## Zn2SSe (Cm), -1% uniaxial strain along [100]
HSE06@PBE results
calculated minimum vertical band gap: 2.737 eV

## tetragonal RuTa7 (I4/mmm)
HISS results
average volume per atom: 17.3 Å³ per atom

## orthorhombic Ni5CoFe (Imm2)
EAM (force field) results
remark: without LO-TO splitting
maximum zone-center phonon frequency (no LO-TO splitting): 309 1/cm

## LaSn (Pm-3m)
RPA@r²SCAN results
formation energy from the elements: -0.63 eV per atom

## Al7P2As2Sb3 (R3m)
MACE-MPA-0 (machine-learned potential) results
formation energy from the elements: -0.33 eV per atom

## triclinic C18H12P4 (P-1)
HSE06+D3 results
average volume per atom: 13.2 Å³ per atom

## tetragonal Na6PNbS8 (P-4m2)
PBEsol results
remark: doubtful
electron effective mass m*: 3.31 m0

## tetragonal digallium pentatelluride (I4/m)
mBJ results
hole eff. mass (directional harmonic avg.): 0.532 m0

## cubic MoNbBa2O6 (Fm-3m), pressure: 10 GPa
PBEsol results
remark: not the ground state; doubtful: the k-mesh, or the interpolation on it, may be too coarse
mean density of states in a window of roughly ±0.2 eV centred on EF: 0.340 states/eV per atom

## Ca2ZrS2Se2 (I4/mmm)
PET-OMat-S (machine-learned potential) results
formation energy from the elements: -1.61 eV per atom

## MgCdSeTe (R3m), +2% biaxial strain in the (10-10) plane
PET-MAD-S 1.6 (machine-learned potential) results
average volume per atom: 31.4 Å³ per atom

## TiTaAl6 (C2/m)
r²SCAN results
formation energy from the elements: -0.41 eV per atom